First-principles data

Q: What does PET-OMat-S (machine-learned potential) give for In3P2As (I-4m2)?
A: The formation energy from the elements is -0.2 eV per atom.

In experiments on Ni3C (hexagonal, R-3c), the formation enthalpy is 36 kJ/mol (298 K).
Task: estimate the SevenNet-0 (machine-learned potential) result for Ni3C (trinickel carbide) (R-3c).
Answer: formation energy from the elements 0.0 eV per atom

Q: What does PBE give for ZnAu2Fe9 (Pmmm)?
A: The formation energy from the elements is 0.1 eV per atom.

Q: What does LDA give for CdPb2SeTe2 (I4mm) (remark: doubtful: it includes the strain energy of another functional's geometry)?
A: The formation energy from the elements is -0.3 eV per atom.